First-principles data

Compound	Space group	System	Method	Remark	Result
VSi	P213	-	OFR2	-	calculated band gap 0.0 eV
HfNb₂In	P4/mmm, tetragonal	-	DFT-PBEsol	-	volume 19 Å³/atom
gamma-magnesium dihydride	Pbcn, orthorhombic	+1.6% axial strain along [010] at fixed cross-section	DFT (r2SCAN)	-	hole mass (harmonic mean over directions) 1.195 m_e; energy relative to the unstrained cell 0.576 meV/atom; uniaxial stress, positive in tension 1.451 GPa
EuHg	R3̄m, rhombohedral	-	PBEsol+D3(BJ)+U	-	calculated band gap 0.0 eV
W2MnPtNi2	P4mm	-	r²SCAN+SOC	not the ground state	net magnetic moment 0.7 μB/atom
Ni5Au2Sb	I4/mmm	-	OFR2	-	density of states within about 0.2 eV of the Fermi level 0.742 states/eV per atom
Ti₃GeN₂	P6₃/mmc, hexagonal	(112̄0) plane strained biaxially by -0.75%	MACE-MPA-0 (machine-learned potential)	-	energy relative to the unstrained cell 1.770 meV/atom; mean in-plane stress, positive in tension -3.237 GPa
calcium thiosilicate	P2₁/m, monoclinic	-	hybrid DFT (HSE06)	-	calculated smallest direct gap 3.886 eV; hole mass (harmonic mean over directions) 0.759 m_e
Ti3Mo13	Amm2	-	EAM (force field)	without LO-TO splitting	highest zone-center phonon frequency 320 cm-1
Ag4Au5Cu	P2/m	-	HSEsol	-	calculated band gap 0.0 eV
In₂AlTe₄	I4̄, tetragonal	-	DFT (r2SCAN)	-	density 4.983 g/cm³; mean distance to the nearest neighbour 2.712 Å; lattice constant a 6.559 Å; lattice constant c 11.88 Å; mean distance from the Te site to its 3 nearest neighbours 2.826 Å
MgZn₆S₆Se	R3m, rhombohedral	(0001) biaxial strain, ε_∥ = +2%, ε_⊥ = 0	DFT (r2SCAN)	-	calculated smallest direct gap 2.092 eV
Pb₂SnS₃	Pmmn, orthorhombic	(001) plane strained biaxially by +0.5%	rMS-RPBEl	-	calculated band gap 0.8 eV
W2Mo5Co	Pmmm	-	PET-OMat-S (machine-learned potential)	-	shear modulus (Hill average) 90.13 GPa; Young's modulus (Hill average) 240.3 GPa; Poisson's ratio (Hill average) 0.333; longitudinal speed of sound in a polycrystal 5.415 km/s; transverse speed of sound in a polycrystal 2.708 km/s; elastic Debye temperature 364.3 K
K4CdCl6	R-3c	+3% biaxial strain in the (0001) plane	hybrid DFT (HSE06)	-	strain normal to the (0001) plane -1.627 %
Ag₂NiAu	P4/mmm, tetragonal	-	hybrid DFT (HSE06)	-	volume 16 Å³/atom